{"compound": "aqueous complexation reaction [Ge(OH)6]²⁻ + C3H6O3 = [Ge(C3H4O3)(OH)4]²⁻ + 2 H2O", "system": "ligand, in any protonation state: L-lactate", "method": "PBE0-D3(BJ)/SMD//B3LYP-D4 with 12 explicit outer waters", "remark": "not checked against measurements, and ωB97M-V/SMD's mean absolute error on binding constants is 2.5 log units", "logarithmic equilibrium constant log K at 25 °C": 12.7}